Mo₂WRu in Fm3̄m was studied in DFT (LDA), where its density of states within about 0.2 eV of the Fermi energy equals 1.228 states/eV per atom and its avg. Fermi velocity vF equals 3.757 10⁵ m/s.
Si₂GeSn in Fmm2 was studied in DFT (PBEsol), where its bulk elastic modulus equals 65 GPa.
Within MACE-MPA-0 (machine-learned potential), AlYN₂ in P3m1 is found to have a single-crystal elastic constant C44 of 20.41 GPa, a Poisson's ratio νH in the Hill approximation of 0.385, an isotropic aggregate VP of 6.334 km/s, a polycrystalline transverse sound velocity of 2.739 km/s and a Debye temperature ΘD from the average sound velocity of 378.2 K.
AlIn₂P₂Sb in I4̄m2 was studied in DFT (PBE), where its orientationally averaged effective hole mass (harmonic average) equals 0.120 m_e.